Simulation summary

GLLB-SC run on Li₃Bi [P6₃/mmc], -2.4% uniaxial strain along [0001] finished: electron effective mass = 0.29 m₀
rVV10 run on SrCaSTe [R3m] finished: enthalpy of formation = -2.0 eV per atom
PBE+D3(BJ) run on Mg₂PBr [R3m], on the lattice of Mg2PI finished: elastic stiffness c33 = 3.10 GPa, elastic stiffness c44 = 4.71 GPa, ν (Hill average) = 0.239, longitudinal sound speed in the polycrystalline material = 3.100 km s⁻¹, aggregate shear-wave velocity V_S = 1.816 km s⁻¹, Debye temperature from elastic wave velocities = 195.0 K
MACE-MPA-0 (machine-learned potential) run on Ti₂Cr₂AlN₃ [P6₃mc] finished: softest optical mode frequency at q = 0 (negative if unstable) = 58.92 cm-1